Simulation summary

compound; case; method; remark; result
amorphous phase of In-Ga-Zn-O with 1:3:2 cation stoichiometry; Ga atom (bonded to 4 O at 1.82 to 1.86 Å) (the higher in coupling of 2 such), quenched sample no. 2, free of defects; DFT (r2SCAN); "such values missed their lab check; a learned potential made the glass; the sign means little, as η is near 1"; "gallium-71 quadrupolar coupling C_Q 13.2 MHz; quadrupole asymmetry parameter η 0.95"
decomposition of *Mo(CO)₆ to *Mo(CO)₅ and *CO on NH-modified Mo(110) (NH coverage 4.6 nm⁻²); in-plane cell area 1.75 nm²; harmonic transition-state theory on rev-vdW-DF2; "this method missed its lab check on clean surfaces' barriers; no saddle, as the path falls straight to the products; may be too fast, as any rise to the separated fragments isn't counted"; "log10 of the rate constant of the forward reaction in s⁻¹ at 200 °C 10.9; log10 of the rate constant of the forward reaction in s⁻¹ at 300 °C 11.4; log10 of the rate constant of the forward reaction in s⁻¹ at 400 °C 11.6; log10 of the reactive sticking coefficient at 300 °C, neglecting site blocking by the layer 0.0"
H₂SO₄-assisted hydrolysis of the Si–N bond in the silicon nitride cluster model Si(NH₂)₃-NH₂ in aqueous solution; associative reaction path, 1 M etchant as a preformed complex, 3 added explicit waters; ωB97M-V/SMD//B3LYP-D4; this method missed its lab check; "electronic energy ΔE of the third reaction intermediate (adduct) measured from the separated reactants -207.6 kJ mol⁻¹; electronic energy of TS4 (Si–N bond cleavage) relative to the separated reactants -141.2 kJ mol⁻¹; electronic energy of the post-reaction complex with respect to the separated reactants -266.2 kJ mol⁻¹"
neutral Ge atom interacting with a neutral Br atom in vacuum; lowest-energy state found, with respect to the isolated atoms; scalar-relativistic r2SCAN; not checked against measurements; "interatomic potential at 0.6 Å 1013.2 eV; interatomic potential at 0.7 Å 567.5 eV; interatomic potential at 0.8 Å 325.8 eV; interatomic potential at 0.9 Å 197.4 eV; interatomic potential at 1 Å 124.8 eV; interatomic potential at 1.1 Å 80.76 eV"
polar orthorhombic (Pca21) Hf0.5Zr0.5O2 with Mg on 3.12% of the cation sites and W on 3.12% of the cation sites; stress-free, one quasi-random Hf15Zr15MgWO64 cell, single domain, axis 1 the long one and 3 along the polarization as counted from fluorite; hybrid DFT (HSE06); not checked against measurements; "piezoelectric strain coefficient d33 -1.9 pm/V; piezoelectric strain coefficient d31 -7.2 pm/V; piezoelectric strain coefficient d32 -1.7 pm/V; piezoelectric strain coefficient d15 -5.4 pm/V; piezoelectric strain coefficient d24 6.1 pm/V; effective d33,f of a film clamped by its substrate, along c -3.94 pm/V"
non-crystalline In-Ga oxide of metal composition In:Ga = 1:5; "H atom (of a hydroxyl; nearest O at 0.978 and 1.90 Å; its O has Ga at 1.87 Å (which has 5 O), In at 2.19 Å (5 O)) at interstitial H (charge +1; as a hydroxyl; nearest metals Ga at 2.4 Å, Ga at 2.5 Å, In at 2.7 Å, Ga at 2.8 Å and Ga at 3.0 Å)"; HSE06 on r2SCAN geometries; "such values missed their lab check, which had only other elements; a learned potential made the glass"; "²H quadrupole coupling constant C_Q 0.257 MHz; quadrupole asymmetry parameter η 0.06"
oxygen interstitial (O_i) in amorphous InGaZnO₄; site forming a peroxide in charge state 0, one O bonded to Ga (1.88 Å) and Zn (1.98 Å), the other to Zn (2.02 Å) and In (2.45 Å); DD-PBE0; "a learned potential made the glass; not checked against measurements, and a related check on crystals missed; a single hole may be bound too weakly; one site in one model; includes a lasting rearrangement of the glass"; effective correlation energy U_eff -0.61 eV
a 4-layer stack of MoSe2 in AbA BcB CaC AbA stacking; sites lettered from the bottom, anions in capitals, in an applied vertical field D/ε0, positive upward, atoms held fixed, steps are vacuum above minus below, without the applied field's own drop; DFT (LDA); not checked against measurements; "Δφ (D/ε0 = -2 V/nm) -4726.4 mV; Δφ (D/ε0 = -1 V/nm) -2467.5 mV; Δφ (D/ε0 = -0.4 V/nm) -1111.9 mV; Δφ (D/ε0 = 0 V/nm) -208.0 mV; Δφ (D/ε0 = 0.4 V/nm) 696.0 mV; Δφ (D/ε0 = 1 V/nm) 2051.6 mV"
adsorbed CF₂ on alpha-cristobalite SiO₂(101), 4.9 single SiOH/nm²; not dissociated, surface concentration 0.61E14 cm-2; HSE06-D3//r2SCAN+rVV10; "the same calculation in r2SCAN+rVV10 missed its lab check; at best metastable, as a reacted form is lower in r2SCAN+rVV10"; E_ads (negative for stable adsorption) -0.37 eV
gas-phase dissociative ionization e⁻ + SiH(OEt) → SiH + OEt⁺ (rearranged) + 2 e⁻; -; B2GP-PLYP-D3(BJ)//ωB97X-D3(BJ); not checked against measurements; thermodynamic threshold (T = 0 K) 10.93 eV
decomposition of adsorbed RuO(hfac) to adsorbed RuO and adsorbed hfac on Ru(0001); hfac: hexafluoroacetylacetonate; r2SCAN+rVV10//rev-vdW-DF2; the same calculation in rev-vdW-DF2 missed its lab check; energy barrier for the surface reaction from the adsorbed initial state 0.81 eV
CH₃C(CH₂)(CH₃)N adsorbed on Si-terminated t-MoSi₂(112); -; RPBE//rev-vdW-DF2; "the same calculation in rev-vdW-DF2 missed its lab check; the surface itself rearranges"; E_form (ref. CH₄(g), NH₃(g), H₂(g)) 3.68 eV